B2MnO4 [Pbcn] by r²SCAN+U+rVV10 → calculated density 3.33 g/cm3, ΔE vs. competing phases 50 meV/atom
CuPtTa(001) surface [Pnma] by r²SCAN → surface energy γ 2.1 J/m2
Hf3Fe2CuSn3 [P-62m], double counting: fixed, bands: pbesol, kelvin: 600 by PBEsol+DMFT at 600 K with a fixed double counting → percentage of magnetic-ion-derived states at the poorer edge of the DMFT gap E_g, reported as 0 if E_g is zero or set by a wide band 0.00 %
NiSi2Tc [P21] by r²SCAN → formation energy -0.5 eV/atom
Al3Li3MnO7 [R-3m] by r²SCAN+U → G 94 GPa, modulus of elasticity 233 GPa
FH3O19P4V6 [P1] by r²SCAN+U → bulk elastic modulus 113 GPa
CuMoO3 [P-1] by r²SCAN → calculated E_g 0.0 eV
AgCaTi5 [P1] by r²SCAN → calculated density 4.68 g/cm3, ΔE vs. competing phases 136 meV/atom, cohesion energy 4.00 eV/atom, Fermi-level density of states 0.71 per eV per atom
AsLiMoS [R3m] by HSE06 → calculated E_g^dir 1.90 eV
Mo3Co4ZnGe4 [I-42m] by r²SCAN+rVV10 → calculated density 8.48 g/cm3, ΔE vs. competing phases -15 meV/atom, cohesion energy 4.80 eV/atom
niobium dioxide [P-421m], non-spin-polarized by r²SCAN → calculated E_g^dir 0.59 eV
SiTe3 [Pna21] by r²SCAN → average volume per atom 37 Å3/atom
AlGe3N5 [P21] by r²SCAN → calculated density 4.77 g/cm3, ΔE vs. competing phases 45 meV/atom, cohesion energy 4.80 eV/atom
Fe3MnO10P2 [P-1] by r²SCAN+U → net magnetic moment μ 0.0 μB/atom
Cu2AsF [P1] by r²SCAN+rVV10 → calculated density 6.49 g/cm3, ΔE vs. competing phases 48 meV/atom, cohesion energy 3.77 eV/atom, Fermi-level density of states 0.25 per eV per atom
GaSe2Zn [Pmn21] by r²SCAN+rVV10 → average volume per atom 24 Å3/atom
C13H7N3Se [P21] by G0W0 from r²SCAN → calculated smallest vertical QP gap minus fundamental QP gap (G₀W₀ without e–h interaction) 0.00 eV
Sc2Be3C3 [P63/mmc] by HSE06 → calculated E_g 0.5 eV
P2ScW [P1] by r²SCAN+rVV10 → Fermi-level density of states 0.28 per eV per atom
Cu2MnO4Sn [P2/m] by r²SCAN+U → G 40 GPa, modulus of elasticity 109 GPa
CoEr4Mg [F-43m] by r²SCAN → bulk elastic modulus 55 GPa
NdInVN3 [Pca21] by r²SCAN → average volume per atom 15 Å3/atom
Na2O6OsSn [P21/c] by r²SCAN → calculated density 6.60 g/cm3, ΔE vs. competing phases 63 meV/atom, cohesion energy 4.63 eV/atom
O4SnTa [C2] by r²SCAN+rVV10 → net magnetic moment μ 0.0 μB/atom